First-principles data

At the MACE-MPA-0 (machine-learned potential) level, a (110)-oriented zincblende cadmium monoxide surface (7.2 Å film) shows a specific surface energy of 0.71 J/m². In the lab, CdO (Fm-3m) shows a mean surface energy of 0.5 J/m² (rough surface enthalpy from heat of dissolution of powder, heat of solution calorimetry).